At the HSE06-D3(BJ)//r2SCAN+rVV10 with a ωB97M-V cluster correction level, the etch step (*O)2SiF2 + Cl2(g) → (*O)SiClF2 + *OCl (Cl2 breaking the Si-O back bond; once the site has reacted with 1 HF) on amorphous SiO2 with 4.1 OH per nm² (at the Si that starts bonded to F at 1.57, F at 1.58, O at 1.61 and O at 1.61 Å, whose 1.61 Å bond breaks, 1.45 nm² cell) (remark: not checked against measurements; one patch of a glass that a learned potential made; one site of one small amorphous model; the surface is metastable, as it has a lower form) shows a pre-reaction adsorption energy (negative = favorable) of -0.34 eV and a product energy relative to the separated reactants of 0.96 eV. At the HSE06-D3(BJ)//r2SCAN+rVV10 level, the etch step Cl2(g) → Cl (held as an anion, near the surface but with no covalent bond to it) + Cl (on the site's own Si and its neighbour Si), with the surface's Si-Si (the named bond) parted (the first reaction of Cl2 near the Si-Si dimer bond of (*Ge)(*Si)(*SiCl)SiCl; Ge in place of one of the site's Si neighbours) on silicon (100)-(2×1) with a single chlorine on each dimer atom (1.18 nm² supercell) (remark: not checked against measurements) shows a pre-reaction adsorption energy, negative for a bound state of -0.20 eV and a reaction energy relative to the separated reactants of -0.03 eV.